When the reaction AlH3(N(CH3)3)* → AlH3* + N(CH3)3* on Al-terminated γ-TiAl(110) is calculated with r2SCAN+rVV10//rev-vdW-DF2 (remark: this method puts whole depositions too far uphill; the slab's lower magnetic state isn't used), the reaction energy for separately adsorbed reactants and products is 0.30 eV.
When the reaction of adsorbed cyclo[CCH₂CH₂CH(O)CHCH₂CH₂CH] with adsorbed O to adsorbed cyclo[CCH(O)CH₂CH₂CCHCH₂CH₂] and OH on Ru(0001) is calculated with r2SCAN+rVV10//rev-vdW-DF2 (remark: the same calculation in rev-vdW-DF2 missed its lab check), the activation energy relative to the separately adsorbed reactants is 1.48 eV.
We ran rev-vdW-DF2 on the band of the Si-C stretch of CH bonded to C and Si (mixed with the motion of the slab's own bonds; 2 modes per cell) at the reacting site after the step C2H2(g) → C2H2* (at the two atoms of one dimer (bare Si and bare Si)) on otherwise H-covered 3C-SiC(001)-2×1 (1.5 nm² cell) (remark: not checked against measurements; the product may have lower forms; less sure, as it couples to atoms that were held) and found that its IR band intensity per simulation cell (electric field along the surface normal) is 8.5 km/mol.
We ran ωB97M-V//ωB97X-D3(BJ) on the gas-phase dissociation Co(CO)2(NO)(OH2)⁺ → Co(CO)(NO)(OH2)⁺ + CO (remark: not checked against measurements; far from the other functionals; spin-contaminated) and found that its reaction energy for dissociation at 0 K is 0.88 eV.
We ran ωB97M-V//r2SCAN+rVV10 on the reaction O-H* + O-HfCl3* → (O)2HfCl2* + HCl (later ligand exchange; following O-H* + HfCl4 → O-HfCl3* + HCl; the grafted Hf is bonded to two O and one OH of the surface) on hydroxylated m-ZrO₂(1̄11), OH_br density = 4.5 nm⁻² (br = bridging) (1.33 nm² cell) (remark: r2SCAN+rVV10 missed its lab check on barriers; the saddle may be that of another motion) and found that its E_a is 1.70 eV, its backward barrier from the adsorbed products is -0.02 eV and its energetic span of the reaction path, desorption included (largest rise from any state to a later one) is 2.27 eV.
When the recoil ejection of Re from the surface of adsorbate-free Re(0001) (kick along the outward normal to the Re atom, which has 9 Re-Re bonds to the surface and is outermost, 0.79 nm² cell at 0 K, one trajectory after a recoil of 11.34 eV) is calculated with r2SCAN molecular dynamics, the attractive force drawing Re back to the surface after 167.72 fs is 1.23 eV/Å, the attractive force drawing Re back to the surface after 215.72 fs is 0.54 eV/Å and the attractive force drawing Re back to the surface after 275.72 fs is 0.27 eV/Å.
We ran r2SCAN-D4//ωB97X-D3(BJ) on the gas-phase ion-pair formation e⁻ + GaMe(SH) → GaMe⁺ + SH⁻ + e⁻ (remark: not checked against measurements) and found that its 0 K thermochemical limit for the reaction is 7.75 eV.
When Ti-substituted HfO₂ with the tetragonal P42/nmc structure and an Ti cation fraction of 6.25% (clamped to the polar phase's (001) plane at -2% biaxial strain, in its own lowest orientation, one quasi-random Hf30Ti2O64 cell) is calculated with r2SCAN+rVV10 (remark: the tetragonal cell is distorted, and is tetragonal only on average), the density ρ is 10.244 g/cm³ and the effective infrared-active mode frequency is 263 cm⁻¹.
When a Cl atom (in Cl4H2NSi2; bonded to Si; Cl-Si 2.05 Å) of the adsorbed product of the step O-Si(SiCl3)Cl2* + NH3 → O-Si(SiCl3)Cl(NH2)* + HCl (earlier: Si2Cl6 binds at O-H and loses Cl as HCl; SiCl3 = trichlorosilyl) on α-cristobalite SiO₂(101) slab with single (Q3) silanols at a coverage of 4.9 nm⁻² (coverage 0.61 per nm²) is calculated with PBEsol ΔSCF on r2SCAN+rVV10 geometries (remark: its lab check passed, but had no case like this; the product may have lower forms), the E_B(Cl 2p3/2) (adsorbate-free surface E_vac = 0, calibrated to one experimental line) is 205.67 eV.
When BN (F4̄3m) (in tension along [111], other stresses relaxed) is calculated with DFT (r2SCAN) (remark: on a k-mesh that may miss the band edges), the calculated energy gap E_g at tensile strain ε = 9.5% is 4.67 eV, the calculated energy gap E_g at tensile strain ε = 10% is 4.64 eV, the calculated energy gap E_g at tensile strain ε = 10.6% is 4.60 eV, the calculated energy gap E_g at tensile strain ε = 11.2% is 4.57 eV and the calculated energy gap E_g at tensile strain ε = 12.5% is 4.44 eV.
We ran LAK on r2SCAN geometries on an O atom (neighbours Ga at 1.87 Å (which has 3 O), Zn at 2.00 Å (4 O), Ga at 2.03 Å (5 O), In at 2.25 Å (5 O); 2.85 Å from the defect) at an O vacancy (charge +1; the missing O was bonded to 1 In, 1 Ga and 2 Zn; nearest metals Ga at 1.8 Å, In at 2.3 Å, Zn at 2.3 Å, Zn at 2.5 Å and Zn at 3.4 Å) in amorphous In-Ga-Zn oxide (In:Ga:Zn = 4:1:1) (remark: not checked against measurements; a learned potential made the glass; it may ionize in a larger cell; this form is never the stable one in HSE06) and found that its A_iso(¹⁷O) is -48.2 MHz, its smallest-magnitude principal value of the ¹⁷O hyperfine tensor is -38.4 MHz, its ¹⁷O HFC tensor principal value of intermediate magnitude is -38.6 MHz and its principal ¹⁷O hyperfine coupling constant of largest magnitude is -67.5 MHz.
We ran DD-r2SCAN on a vacancy of O in Si2N2O (Cmc21) (net spin 1 μB at charge +1 and 0 μB at charge 0) (remark: one charge is never the lowest (negative U); such values missed their lab check) and found that its Franck–Condon relaxation energy in charge state +1 after a vertical transition from charge state 0 is 1.57 eV, its S_HR in charge state +1, from the geometry of charge state 0 is 41, its effective phonon energy ħΩ in charge state +1, along the +1/0 configuration coordinate is 34 meV, its Franck–Condon relaxation energy in charge state 0 after a vertical transition from charge state +1 is 1.97 eV, its S_HR in charge state 0, from the geometry of charge state +1 is 39 and its effective phonon energy ħΩ in charge state 0, along the +1/0 configuration coordinate is 46 meV.